Computed values

Task: estimate the r2SCAN result for an O atom (bonded to 3 In and 1 Zn at 1.94 to 2.27 Å) in low-density non-crystalline InGaZnO4 (mass density 5.53 g/cm³) (pristine structure from quench run 8) (remark: such values missed their lab check; a learned potential made the glass).
Answer: C_Q(¹⁷O) 3.12 MHz and electric field gradient asymmetry parameter 0.43

Q: What does LAK ΔSCF on r2SCAN geometries give for a Ga atom (neighbours O at 1.83, 1.84, 1.84 and 1.92 Å; nearest metal Zn at 2.74 Å) in amorphous Ga-Zn oxide (Ga:Zn = 1:1) (defect-free, quenched sample 2) (remark: not checked against measurements; a learned potential made the glass)?
A: The Ga 2p BE shift vs. mean Ga BE of the defect-free film is 0.04 eV.

Q: What does rev-vdW-DF2//r2SCAN+rVV10 give for the reaction RuO4 → RuO3* + O* at a full inhibitor layer of acetic acid (bound by AcOH → C2H3O2* + ½ H2; 6.7 per nm²), less one molecule per cell, on bare Cu(111) surface (1.48 nm² of surface per supercell) (remark: not checked against measurements; the inhibitors move aside, over an unknown barrier)?
A: The ΔE‡ relative to the separated reactants is -0.39 eV, the Ea from the adsorbed state is 1.16 eV, the shift of the transition-state energy by the inhibitor, inhibited less uninhibited surface, each at its best site is 1.41 eV and the ΔE_rxn (separated reactants → adsorbed products) is -0.46 eV.

Q: What does rev-vdW-DF2 give for the reaction Mo(NH2)I4* → Mo(NH2)I3* + I* on Mo/N-terminated β-Mo2N(001) (remark: this method puts whole depositions too far uphill; the program warned about an electronic state; close to its periodic image, so may depend on the cell's size)?
A: The ΔrE for separately adsorbed species is -1.31 eV.